We ran a collision-limit estimate on r²SCAN-D4//PBE0-D3(BJ) on the gas-phase reaction SnMe2Cl2 → SnMe2Cl + Cl (remark: not checked against measurements) and found that its log10 of an upper bound on the high-pressure rate constant in s⁻¹ (200 °C) is -25.8, its log10 of an upper bound on the high-pressure rate constant in s⁻¹ (300 °C) is -18.3 and its log10 of an upper bound on the high-pressure rate constant in s⁻¹ (400 °C) is -13.0. When SiH<sub>4</sub> adsorbed on H-terminated Ge(111), with one H on each top Ge atom (associative (non-dissociative) adsorption at 0.80 nm⁻²) is calculated with rev-vdW-DF2//r²SCAN+rVV10 (remark: not checked against measurements), the adsorption energy (negative if bound) is -0.13 eV. When the reaction SiH4(g) → SiH3* + H* (dissociative adsorption) at two neighbouring atoms of a step's edge (bare Si and bare Si) on otherwise H-terminated 4H-SiC(000-1) with bilayer steps (2.62 nm² surface cell) is calculated with ωB97M-V//r²SCAN+rVV10 (remark: r2SCAN+rVV10 missed its lab check on barriers; a barrierless path may exist; a spin crossing wasn't calculated; its electronic state is in doubt), the reverse barrier is 3.21 eV. We ran r²SCAN+rVV10 on the etch step (*O)Si(OH)3 + H2O(g) + NH3(g) → *OH + NH3(g) + Si(OH)4(g) (H2O breaking the last Si-O back bond, with NH3 as the proton's relay; once the site has reacted with 2 H2O) on α-cristobalite SiO2(101) with 4.9 single silanols per nm² (1.63 nm² cell) and found that its change in the cell's outward dipole (after the step, with any gaseous product gone, from the surface before the step) is 0.11 e Å. When the reactant complex of the gas-phase ligand exchange Rh(CH2CHCH2)(CO)2 + AlCl3 → RhCl(CO)2 + Al(CH2CHCH2)Cl2 (singlet) is calculated with r²SCAN-D4//ωB97X-D3(BJ) (remark: not checked against measurements), the enthalpy at 298 K relative to the separated reactants is -101.1 kJ/mol. We ran optB88-vdW//rev-vdW-DF2 on the reaction CH3C(C)C(C)CH2* → CH2C(C)C(C)CH2* + H* on Ru(10-15) (remark: the same calculation in rev-vdW-DF2 missed its lab check) and found that its activation barrier from the adsorbed reactant is 0.86 eV. We ran HSE06 on the S<sub>O</sub> defect in m-hafnium oxide (ground-state structure at each charge state q) (remark: the supercell may bias an open shell's anisotropy; not checked against measurements) and found that its change in formation energy at a hydrostatic volume change of -1.5% (charge -1, Fermi level at the valence band top) is 133 meV, its change in formation energy at a hydrostatic volume change of +1.5% (charge -1, Fermi level at the valence band top) is -144 meV, its change in formation energy at -2% biaxial strain in the (001) plane (charge -1, Fermi level at the valence band top) is 681 meV, its change in formation energy at +2% biaxial strain in the (001) plane (charge -1, Fermi level at the valence band top) is -598 meV, its change in formation energy at -1% strain under uniaxial stress along [100] (charge -1, Fermi level at the valence band top) is 69 meV and its change in formation energy at +1% strain under uniaxial stress along [100] (charge -1, Fermi level at the valence band top) is -76 meV. When a Ga atom (neighbours O at 1.95, 1.99 and 2.02 Å; H at 1.56 and 1.85 Å; nearest metal Ga at 2.94 Å; 1.56 Å from the defect) at an O vacancy holding two H (charge 0; as two H on metals; the missing O was bonded to 1 Ga and 2 Zn; nearest metals Ga at 1.8 Å, Zn at 2.0 Å, Zn at 2.8 Å, In at 2.9 Å and Ga at 3.7 Å) in InGaZnO<sub>4</sub> (amorphous, low density, 4.75 g/cm³) is calculated with LAK ΔSCF on r²SCAN geometries (remark: not checked against measurements; a learned potential made the glass), the core-level Ga 2p binding-energy shift (relative to its element's mean in the defect-free film) is -0.01 eV. When the reaction Ti(N(CH3)2)2Cl* → Ti(N(CH3)2)Cl* + N(CH3)2* on Si-terminated C54-TiSi2(111) is calculated with optB88-vdW//rev-vdW-DF2 (remark: this method puts whole depositions too far uphill), the reaction energy (each species adsorbed separately) is -0.16 eV. We ran a mean-field microkinetic model on r²SCAN+rVV10//rev-vdW-DF2 (worse than guessing on published processes) on thermal ALD of rhodium on Rh(111) with RhF<sub>6</sub> as the precursor, followed by HI and then H<sub>2</sub> (doses: 10 Pa for 2 s then 100 Pa for 10 s then 100 Pa for 10 s, with 5 s purges) (remark: this model missed its lab check; saturation is unsure, as dense layers rebuild the surface; the slab's lower magnetic state isn't used; the window has gaps) and found that its lowest temperature of the ALD window (scanned from 50 to 400 °C) is 75 °C and its highest temperature of the ALD window (scanned from 50 to 400 °C) is 400 °C. We ran r²SCAN with semicore states on an O atom (bonded to 1 In, 1 Ga and 2 Zn at 1.88 to 2.27 Å) in amorphous In-Ga-Zn oxide (In:Ga:Zn = 2:1:1) (defect-free, quenched sample 5) (remark: such values missed their lab check; a learned potential made the glass) and found that its quadrupole coupling C_Q of ¹⁷O is 1.93 MHz. When the gas-phase dissociative electron attachment e⁻ + MoOCl(NEtMe) → MoO(NEtMe)⁻ + Cl is calculated with PBE0-D3(BJ)//ωB97X-D3(BJ) (remark: not checked against measurements; a ground state's spin is unsure), the thermochemical threshold energy at 0 K is 3.80 eV.